the tantalum gold carbide Ta5Au4C3 (P3m1) was studied in DFT-r2SCAN, where its ρ equals 16.22 g/cc, its signed distance to the hull of all other phases (positive above) equals 28 meV per atom, its cohesive energy Ec equals 6.80 eV/atom and its D(EF) equals 0.44 per eV per atom.

Within DFT-r2SCAN, Sc2Co3Ga intermetallic (P-3m1) is found to have a ρ of 6.65 g/cc, a signed distance to the hull of all other phases (positive above) of 121 meV per atom, a cohesive energy Ec of 4.47 eV/atom and a D(EF) of 0.43 per eV per atom.

Within DFT-r2SCAN, Ti2P3 (P63/mmc) is found to have a ρ of 3.62 g/cc, a signed distance to the hull of all other phases (positive above) of 212 meV per atom, a cohesive energy Ec of 4.75 eV/atom and a D(EF) of 0.60 per eV per atom.

Sr7Pd17 intermetallic (P-43m) was studied in DFT-r2SCAN, where its ρ equals 8.51 g/cc, its signed distance to the hull of all other phases (positive above) equals 9 meV per atom, its cohesive energy Ec equals 4.02 eV/atom and its D(EF) equals 0.44 per eV per atom.

Sc5Ta3B4C6 (P3m1) was studied in DFT-r2SCAN, where its ρ equals 7.28 g/cc, its signed distance to the hull of all other phases (positive above) equals 62 meV per atom, its cohesive energy Ec equals 7.15 eV/atom and its D(EF) equals 0.26 per eV per atom.

the platinum zinc germanide Pt4Zn3Ge4 (R-3m) was studied in DFT-r2SCAN, where its ρ equals 11.25 g/cc, its signed distance to the hull of all other phases (positive above) equals 26 meV per atom, its cohesive energy Ec equals 4.28 eV/atom and its D(EF) equals 0.30 per eV per atom.

Within DFT-r2SCAN, SrAgGa6 intermetallic (P4/mmm) is found to have a ρ of 6.29 g/cc, a signed distance to the hull of all other phases (positive above) of 9 meV per atom, a cohesive energy Ec of 3.00 eV/atom and a D(EF) of 0.26 per eV per atom.

Within r2SCAN+rVV10, AgCuReCl6 (P21) is found to have a ρ of 4.73 g/cc, a signed distance to the hull of all other phases (positive above) of 26 meV per atom and a cohesive energy Ec of 3.37 eV/atom.

the potassium rhodium antimonide KRh2Sb2 (I4/mmm) was studied in r2SCAN+rVV10, where its ρ equals 6.61 g/cc, its signed distance to the hull of all other phases (positive above) equals -15 meV per atom, its cohesive energy Ec equals 4.16 eV/atom and its D(EF) equals 0.34 per eV per atom.

Within DFT-r2SCAN, the lanthanum nickel gallium hydride La4Ni4Ga4H (I-42m) (treated as non-magnetic) is found to have a ρ of 6.86 g/cc, a cohesive energy Ec of 4.25 eV/atom and a D(EF) of 0.965 per eV per atom.

SrY2Ga2O7 (I4/mmm) was studied in r2SCAN+rVV10, where its ρ equals 5.86 g/cc, its signed distance to the hull of all other phases (positive above) equals 56 meV per atom and its cohesive energy Ec equals 6.10 eV/atom.

W2Al intermetallic (P4/nmm) was studied in DFT-r2SCAN, where its ρ equals 14.11 g/cc, its signed distance to the hull of all other phases (positive above) equals 40 meV per atom, its cohesive energy Ec equals 6.57 eV/atom and its D(EF) equals 0.51 per eV per atom.

CuMn2Te6 (Pbca) was studied in DFT-r2SCAN, where its ρ equals 6.51 g/cc, its signed distance to the hull of all other phases (positive above) equals 30 meV per atom, its cohesive energy Ec equals 2.93 eV/atom and its D(EF) equals 0.28 per eV per atom.

Cr7C5 (C2/m) was studied in DFT-r2SCAN, where its ρ equals 5.84 g/cc, its signed distance to the hull of all other phases (positive above) equals 59 meV per atom, its cohesive energy Ec equals 5.15 eV/atom and its D(EF) equals 0.57 per eV per atom.

La4PdGa12 intermetallic (Im-3m) was studied in DFT-r2SCAN, where its ρ equals 7.06 g/cc, its signed distance to the hull of all other phases (positive above) equals 94 meV per atom, its cohesive energy Ec equals 3.80 eV/atom and its D(EF) equals 0.26 per eV per atom.

Within DFT-r2SCAN, the titanium tin oxide TiSn4O10 (P-1) is found to have a ρ of 6.43 g/cc, a signed distance to the hull of all other phases (positive above) of 21 meV per atom and a cohesive energy Ec of 5.21 eV/atom.

Within DFT-r2SCAN, the bismuth nickel titanium oxide Bi16NiTi15O56 (C2) is found to have a ρ of 7.32 g/cc, a signed distance to the hull of all other phases (positive above) of 25 meV per atom and a cohesive energy Ec of 5.40 eV/atom.

Within r2SCAN+rVV10, the nickel telluride NiTe3 (P-3m1) is found to have a ρ of 7.45 g/cc, a signed distance to the hull of all other phases (positive above) of 51 meV per atom, a cohesive energy Ec of 3.24 eV/atom and a D(EF) of 0.55 per eV per atom.

Within r2SCAN+rVV10, Sc2SbTe (P63/mmc) is found to have a ρ of 5.58 g/cc, a signed distance to the hull of all other phases (positive above) of -15 meV per atom, a cohesive energy Ec of 4.72 eV/atom and a D(EF) of 0.61 per eV per atom.

Cr2P (P21/m) (no spin) was studied in DFT-r2SCAN, where its ρ equals 6.27 g/cc, its cohesive energy Ec equals 3.61 eV/atom and its D(EF) equals 0.707 per eV per atom.

Within r2SCAN+rVV10, the thallium copper sulfide TlCuS (Cmcm) is found to have a ρ of 6.81 g/cc, a signed distance to the hull of all other phases (positive above) of 74 meV per atom and a cohesive energy Ec of 3.47 eV/atom.

Ag7BeCdIn23As16Se16 (P-42m) was studied in HSEsol, where its ρ equals 5.71 g/cc and its signed distance to the hull of all other phases (positive above) equals 21 meV per atom.

(CH4)(S8) (P4/n) was studied in r2SCAN+rVV10, where its ρ equals 1.85 g/cc, its signed distance to the hull of all other phases (positive above) equals 4 meV per atom and its cohesive energy Ec equals 3.30 eV/atom.

Within DFT-r2SCAN, Re3B4 (Cmcm) is found to have a ρ of 14.41 g/cc, a signed distance to the hull of all other phases (positive above) of 33 meV per atom, a cohesive energy Ec of 7.14 eV/atom and a D(EF) of 0.21 per eV per atom.

HfTi2Sn3B2O9N2 (P3) was studied in DFT-r2SCAN, where its ρ equals 4.50 g/cc, its signed distance to the hull of all other phases (positive above) equals 58 meV per atom and its cohesive energy Ec equals 6.17 eV/atom.

Ac4O5Te (P-3m1) was studied in DFT-r2SCAN, where its ρ equals 8.62 g/cc, its signed distance to the hull of all other phases (positive above) equals 74 meV per atom and its cohesive energy Ec equals 6.43 eV/atom.

Mg4Bi3 intermetallic (P-3m1) was studied in r2SCAN+rVV10, where its ρ equals 5.97 g/cc, its signed distance to the hull of all other phases (positive above) equals 89 meV per atom, its cohesive energy Ec equals 2.34 eV/atom and its D(EF) equals 0.30 per eV per atom.

Within DFT-r2SCAN, rock-salt ZrN (Fm-3m) is found to have a ρ of 7.25 g/cc, a cohesive energy Ec of 7.18 eV/atom and a D(EF) of 0.325 per eV per atom. As measured, it has a density of 7.349 g/cm³ (NaCl type, X-ray density) and a cohesive energy of 335 kcal/mol.

Within r2SCAN+rVV10, HgGeF6 (R-3) is found to have a ρ of 6.25 g/cc, a signed distance to the hull of all other phases (positive above) of -81 meV per atom and a cohesive energy Ec of 3.58 eV/atom.

FeNi3 intermetallic (P63/mmc) was studied in DFT-r2SCAN, where its ρ equals 8.89 g/cc, its signed distance to the hull of all other phases (positive above) equals 21 meV per atom, its cohesive energy Ec equals 4.76 eV/atom and its D(EF) equals 0.65 per eV per atom.

Within r2SCAN+rVV10, the samarium yttrium platinum oxide Sm3YPt4O14 (R-3m) is found to have a ρ of 9.45 g/cc and a signed distance to the hull of all other phases (positive above) of 0 meV per atom.

Within r2SCAN+rVV10, IrSbPS4Cl3 (P-1) is found to have a ρ of 3.77 g/cc and a cohesive energy Ec of 3.64 eV/atom.